transition-state theory on r²SCAN+rVV10 (no better than guessing on published processes) gives the initial uptake of tetrakis(dimethylamido)hafnium after the inhibitor (dimethylamino)trimethylsilane (100 Pa; a full layer wherever it stays) on bare Co(0001) versus amorphous HfO2 with 6.7 OH per nm² (precursor at 10 Pa) (remark: this method missed its lab check on sticking probabilities; first steps on ideal surfaces, not a film's selectivity; one patch of a glass that a learned potential made; the limits are for a further step that takes 1 s or no time; this approach missed its lab check on selectivity; uptake on Co(0001) may be too high; uptake on HfO2 is rough) a minimum log10 ratio of the uptake rate on Co(0001) to that on HfO2 at 150 °C of -7.2, a minimum log10 ratio of the uptake rate on Co(0001) to that on HfO2 at 250 °C of -5.4, a maximum log10 ratio of uptake rates, Co(0001) over HfO2, at 150 °C (upper bound) of 5.8 and a maximum log10 ratio of uptake rates, Co(0001) over HfO2, at 250 °C (upper bound) of 5.2.